DFT results

* TiV2O4 in Fd-3m, ion: Cu, by: interstitial, directions: 1: a search for hops corrected in HSE06 (with a learned potential, which alone relaxed some or all structures) lowest barrier to long-range interstitial Cu migration with the HSE06 hybrid functional 0.11 eV
* perovskite bismuth indate in Pna2₁: a search for hops corrected in HSE06 (with a learned potential, which alone relaxed some or all structures) lowest barrier to long-range interstitial Cu migration with the HSE06 hybrid functional 0.877 eV
* ScAsO₃ in R3m: a search for hops corrected in HSE06 (with a learned potential, which alone relaxed some or all structures) lowest barrier to long-range interstitial Cu migration with the HSE06 hybrid functional 0.76 eV
* ilmenite-type manganese metastannate: HSE06 (on a learned potential's structures, which DFT didn't relax again where its forces were small, with any size correction from that potential's own relaxations, and in HSE06's lattice) lowest barrier to long-range interstitial Cu migration with the HSE06 hybrid functional 0.588 eV
* TiAl₄O₈ in C2/m: HSE06 (on a learned potential's structures, which DFT didn't relax again where its forces were small, with any size correction from that potential's own relaxations, and in HSE06's lattice) lowest barrier to long-range interstitial Cu migration with the HSE06 hybrid functional 0.073 eV
* wurtzite ZnO in P63mc: a search for hops corrected in HSE06 (with a learned potential, which alone relaxed some or all structures) lowest barrier to long-range interstitial Cu migration with the HSE06 hybrid functional 0.344 eV
* V₂Ti₃O₉ in C2/c: HSE06 (on a learned potential's structures, which DFT didn't relax again where its forces were small, with any size correction from that potential's own relaxations, and in HSE06's lattice) lowest barrier to long-range interstitial Cu migration with the HSE06 hybrid functional 0.725 eV
* perovskite barium metastannate, ion: Cu, by: interstitial, directions: 1: a search for hops corrected in HSE06 (with a learned potential, which alone relaxed some or all structures) lowest barrier to long-range interstitial Cu migration with the HSE06 hybrid functional 1.613 eV
* Mg₃V₂O₈ (magnesium orthovanadate) in Cmce: HSE06 (on a learned potential's structures, which DFT didn't relax again where its forces were small, with any size correction from that potential's own relaxations, and in HSE06's lattice) lowest barrier to long-range interstitial Cu migration with the HSE06 hybrid functional 0.786 eV
* ferroelectric LiTaO3 in R3c: a search for hops corrected in HSE06 (with a learned potential, which alone relaxed some or all structures) (remark: here with no correction for the supercell's size) lowest barrier to long-range interstitial Cu migration with the HSE06 hybrid functional 0.989 eV
* VSiO3 in C2/c: HSE06 (on a learned potential's structures, which DFT didn't relax again where its forces were small, with any size correction from that potential's own relaxations, and in HSE06's lattice) lowest barrier to long-range interstitial Cu migration with the HSE06 hybrid functional 1.305 eV
* CdCN₂ (cadmium carbodiimide) in R3̄m: HSE06 (on a learned potential's structures, which DFT didn't relax again where its forces were small, with any size correction from that potential's own relaxations, and in HSE06's lattice) (remark: here with no correction for the supercell's size) lowest barrier to long-range interstitial Cu migration with the HSE06 hybrid functional 0.55 eV
* pseudobrookite-type dialuminium titanium pentaoxide, ion: Cu, by: interstitial, directions: 1: HSE06 (on a learned potential's structures, which DFT didn't relax again where its forces were small, with any size correction from that potential's own relaxations, and in HSE06's lattice) lowest barrier to long-range interstitial Cu migration with the HSE06 hybrid functional 1.15 eV
* TiGeO4 in Cmmm: a search for hops corrected in HSE06 (with a learned potential, which alone relaxed some or all structures) (remark: here with no correction for the supercell's size) lowest barrier to long-range interstitial Cu migration with the HSE06 hybrid functional 0.201 eV
* tetragonal scheelite bismuth vanadium tetraoxide in I4₁/a, ion: Cu, by: interstitial, directions: 1: HSE06 (on a learned potential's structures, which DFT didn't relax again where its forces were small, with any size correction from that potential's own relaxations, and in HSE06's lattice) (remark: here with no correction for the supercell's size) lowest barrier to long-range interstitial Cu migration with the HSE06 hybrid functional 0.789 eV
* thortveitite-type YPS: a search for hops corrected in HSE06 (with a learned potential, which alone relaxed some or all structures) lowest barrier to long-range interstitial Cu migration with the HSE06 hybrid functional 0.43 eV
* Ba₃GeO₅ in I4/mcm, ion: Cu, by: interstitial, directions: 1: a search for hops corrected in HSE06 (with a learned potential, which alone relaxed some or all structures) (remark: here with no correction for the supercell's size) lowest barrier to long-range interstitial Cu migration with the HSE06 hybrid functional 0.536 eV
* AlSc₃O₆ in R3, ion: Cu, by: interstitial, directions: 1: a search for hops corrected in HSE06 (with a learned potential, which alone relaxed some or all structures) lowest barrier to long-range interstitial Cu migration with the HSE06 hybrid functional 1.083 eV
* EuCe₂BaO₆ in Pmn2₁, ion: Cu, by: interstitial, directions: 1: HSE06 (on a learned potential's structures, which DFT didn't relax again where its forces were small, with any size correction from that potential's own relaxations, and in HSE06's lattice) lowest barrier to long-range interstitial Cu migration with the HSE06 hybrid functional 1.083 eV
* La6IrO12 in R-3: a search for hops corrected in HSE06 (with a learned potential, which alone relaxed some or all structures) lowest barrier to long-range interstitial Cu migration with the HSE06 hybrid functional 1.542 eV
* Ca₂V₂O₇ (calcium pyrovanadate) in P1̄, ion: Cu, by: interstitial, directions: 1: a search for hops corrected in HSE06 (with a learned potential, which alone relaxed some or all structures) lowest barrier to long-range interstitial Cu migration with the HSE06 hybrid functional 0.835 eV
* n = 2 Ruddlesden–Popper Ti₂Sr₃O₇, ion: Cu, by: interstitial, directions: 1: a search for hops corrected in HSE06 (with a learned potential, which alone relaxed some or all structures) lowest barrier to long-range interstitial Cu migration with the HSE06 hybrid functional 0.207 eV
* CaSc₂O₄ (calcium scandium oxide) in Pnma: HSE06 (on a learned potential's structures, which DFT didn't relax again where its forces were small, with any size correction from that potential's own relaxations, and in HSE06's lattice) (remark: here with no correction for the supercell's size) lowest barrier to long-range interstitial Cu migration with the HSE06 hybrid functional 0.166 eV
* Hf₂Ba₃O₇ in I4/mmm, ion: Cu, by: interstitial, directions: 1: HSE06 (on a learned potential's structures, which DFT didn't relax again where its forces were small, with any size correction from that potential's own relaxations, and in HSE06's lattice) lowest barrier to long-range interstitial Cu migration with the HSE06 hybrid functional 0.467 eV
* Lu₄Al₂O₉ (LuAM) in P2₁/c: HSE06 (on a learned potential's structures, which DFT didn't relax again where its forces were small, with any size correction from that potential's own relaxations, and in HSE06's lattice) lowest barrier to long-range interstitial Cu migration with the HSE06 hybrid functional 0.315 eV
* BaTa₂O₆ (barium metatantalate) in P3̄1m: HSE06 (on a learned potential's structures, which DFT didn't relax again where its forces were small, with any size correction from that potential's own relaxations, and in HSE06's lattice) lowest barrier to long-range interstitial Cu migration with the HSE06 hybrid functional 0.268 eV
* CaGaO₄B in Ccc2: HSE06 (on a learned potential's structures, which DFT didn't relax again where its forces were small, with any size correction from that potential's own relaxations, and in HSE06's lattice) lowest barrier to long-range interstitial Cu migration with the HSE06 hybrid functional 0.823 eV
* Ca2CoMoO6 in P21/c, ion: Cu, by: interstitial, directions: 1: a search for hops corrected in HSE06 (with a learned potential, which alone relaxed some or all structures) lowest barrier to long-range interstitial Cu migration with the HSE06 hybrid functional 0.467 eV
* GaCdBO₄ in I4̄: HSE06 (on a learned potential's structures, which DFT didn't relax again where its forces were small, with any size correction from that potential's own relaxations, and in HSE06's lattice) lowest barrier to long-range interstitial Cu migration with the HSE06 hybrid functional 1.406 eV
* VMn₂SbO₆ in P2₁/c: a search for hops corrected in HSE06 (with a learned potential, which alone relaxed some or all structures) lowest barrier to long-range interstitial Cu migration with the HSE06 hybrid functional 0.699 eV
* GeSiO₄ in I4̄: a search for hops corrected in HSE06 (with a learned potential, which alone relaxed some or all structures) lowest barrier to long-range interstitial Cu migration with the HSE06 hybrid functional 0.258 eV
* Mg₄Bi₂O₉ in P3̄c1, ion: Cu, by: interstitial, directions: 1: a search for hops corrected in HSE06 (with a learned potential, which alone relaxed some or all structures) lowest barrier to long-range interstitial Cu migration with the HSE06 hybrid functional 1.03 eV